Formula & Symmetry & Functional & Remark & Formation energy referenced to the Pm phases of Ga2Al2NP3 and Ga2Al2NAs3 [meV per atom] \\
\hline
Ga2Al2NAsP2 & Pm & DFT-PBEsol & doubtful: it includes the strain energy of another functional's geometry & 11.73 \\